Calculated properties

hexagonal K1 Nb1 S2 in P63/mmc was studied in r2SCAN+rVV10, where its magnetic moment equals 0.00 μB/atom.

monoclinic Fe3 Mn3 O16 P4 in P21 was studied in r²SCAN (remark: the magnetic order is undecided), where its magnetic moment equals 0.04 μB/atom.

Within r²SCAN, cubic Ge1 Mg6 O8 in Fm-3m is found to have a magnetic moment of 0.00 μB/atom.

Within r²SCAN, trigonal F6 Mg1 Zr1 in P312 is found to have a magnetic moment of 0.00 μB/atom.

Within r²SCAN, Ti2Nb5Mo4 in I4/mmm is found to have a magnetic moment of 0.00 μB/atom.

tetragonal Cu2 K1 Sr1 Te4 in I4mm was studied in r2SCAN+rVV10, where its magnetic moment equals 0.00 μB/atom.

Co2MnSn in Fm-3m was studied in r2SCAN+rVV10, where its magnetic moment equals 1.29 μB/atom. Experimentally, it has a saturation moment per atom of 1.25 μB (L2_1 Heusler, magnetic measurements).

rhombohedral Sb2 Te3 in R-3m was studied in DFT-LDA, where its magnetic moment equals 0.00 μB/atom.

tetragonal Ag1 Al1 Hg2 Te4 in I-4 was studied in r²SCAN, where its magnetic moment equals 0.00 μB/atom.

monoclinic C1 O2 Sc3 in C2/c was studied in r²SCAN, where its magnetic moment equals 0.00 μB/atom.

monoclinic Se3 V2 in C2/m was studied in r2SCAN+rVV10, where its magnetic moment equals 0.00 μB/atom.

A15 Cr3Si was studied in r²SCAN, where its magnetic moment equals 0.00 μB/atom.

cubic Dy1 Ga3 in Pm-3m was studied in r²SCAN (remark: 4f moments left out), where its magnetic moment equals 0.00 μB/atom.

TaNi3 in Pmmn was studied in r²SCAN, where its magnetic moment equals 0.00 μB/atom.

tetragonal Pb1 Sc1 in P4/mmm was studied in r²SCAN (remark: the magnetic order is undecided), where its magnetic moment equals 0.35 μB/atom.

Within r2SCAN+rVV10, tetragonal As1 Ca1 Rb1 in P4/nmm is found to have a magnetic moment of 0.00 μB/atom.

Within r²SCAN, LaYO2 in R-3m is found to have a magnetic moment of 0.00 μB/atom.

rhombohedral Bi1 Er1 O3 in R3c was studied in r²SCAN (remark: 4f moments left out), where its magnetic moment equals 0.00 μB/atom.

Within r²SCAN, monoclinic Cs1 N2 P1 in C2/c is found to have a magnetic moment of 0.00 μB/atom.

monoclinic Li1 Sr2 Tl3 in Cm was studied in r²SCAN, where its magnetic moment equals 0.00 μB/atom.

Within r²SCAN, CrCo6Ga5 in P-3m1 is found to have a magnetic moment of 0.00 μB/atom.

Within r²SCAN, cubic La1 Na3 O3 in Pm-3m is found to have a magnetic moment of 0.00 μB/atom.

rhombohedral O12 S3 Sc2 in R-3c was studied in HSE, where its magnetic moment equals 0.00 μB/atom.

orthorhombic V1 Zn2 in Cmmm was studied in r2SCAN+rVV10, where its magnetic moment equals 0.00 μB/atom.

orthorhombic Bi1 Nb1 O4 in Pbcn was studied in r2SCAN+rVV10, where its magnetic moment equals 0.00 μB/atom.

LiYSe2 in R-3m was studied in r²SCAN, where its magnetic moment equals 0.00 μB/atom.

rhombohedral N2 P2 Th3 in R-3m was studied in rev-vdW-DF2, where its magnetic moment equals 0.00 μB/atom.

Within r²SCAN, trigonal O6 Sc1 Ta2 in P321 is found to have a magnetic moment of 0.11 μB/atom.

Within r2SCAN+rVV10, LaNiIn4 in Cmcm is found to have a magnetic moment of 0.00 μB/atom.

Within r²SCAN, cubic Mo3 N1 Pt2 in P4132 is found to have a magnetic moment of 0.00 μB/atom.

Within r²SCAN, monoclinic Ir1 O4 Pd1 in P2/m is found to have a magnetic moment of 0.00 μB/atom.

Within r²SCAN, Mn3Al5 in P4/mmm is found to have a magnetic moment of 0.00 μB/atom.